Task: estimate the the mean of r2SCAN and BEEF-vdW result for chemisorbed O on 1 ML Pt/Ir(111) after dosing 300 L of O2 at 600 K.
Answer: adsorption energy of the last O atoms -0.636 eV and mean O adsorption energy -0.567 eV

Task: estimate the r2SCAN (VASP, hop ceiling: 10) result for chemisorbed oxygen on Rh(111) dosed at 600 K with 30 L of O2.
Answer: adsorption energy of the last O atoms -1.55 eV and mean O adsorption energy -1.91 eV

Q: What does the mean of r2SCAN and BEEF-vdW give for oxygen on a monolayer of Pd on Au(111), after 300 L of O2 at 600 K?
A: The adsorption energy of the last O atoms is -1.25 eV and the mean O adsorption energy is -1.28 eV.

Q: What does PET-MAD (a learned potential) give for O/Ru(0001) at +2% strain after exposure to 10 L of O2 at 450 K?
A: The adsorption energy of the last O atoms is -2.79 eV and the mean O adsorption energy is -3.38 eV.

Q: What does the mean of r2SCAN and BEEF-vdW give for chemisorbed O on 1 ML Pt/Ru(0001) after dosing 1000 L of O2 at 250 K?
A: The adsorption energy of the last O atoms is -0.368 eV and the mean O adsorption energy is -0.309 eV.

Q: What does r2SCAN (VASP) give for chemisorbed oxygen on Co(0001) dosed at 300 K with 10 L of O2?
A: The adsorption energy of the last O atoms is -2.75 eV and the mean O adsorption energy is -2.77 eV.

Task: estimate the the mean of r2SCAN and BEEF-vdW result for chemisorbed oxygen on Pt(111) dosed at 700 K with 30 L of O2 (remark: a saddle wasn't confirmed).
Answer: adsorption energy of the last O atoms -1.08 eV and mean O adsorption energy -1.08 eV

Task: estimate the r2SCAN (VASP) result for chemisorbed oxygen on W(110) dosed at 300 K with 10 L of O2.
Answer: adsorption energy of the last O atoms -4.31 eV and mean O adsorption energy -4.26 eV